Computed values

Formula; System; Theory; Remark; Quadrupole coupling C_Q of ¹⁷O [MHz]
a-InGaZnO4 (low density, 5.53 g/cc); "O atom (bonded to 1 In, 1 Ga and 1 Zn; 2.84 Å from the defect) at interstitial H (charge -1; as H on metal; nearest metals In at 1.8 Å, In at 2.0 Å, In at 3.3 Å, Zn at 3.4 Å and Ga at 3.4 Å)"; LAK on r2SCAN geometries; "such values missed their lab check; a learned potential made the glass; usually not the lowest form at this charge"; 4.23